First-principles data

With DFT-PBEsol, we obtain for B2 ScCu (space group Pm-3m) a Poisson's ratio (Hill average) of 0.310, a longitudinal speed of sound in a polycrystal of 5.346 km/s, a transverse speed of sound in a polycrystal of 2.807 km/s and an elastic Debye temperature of 367.0 K.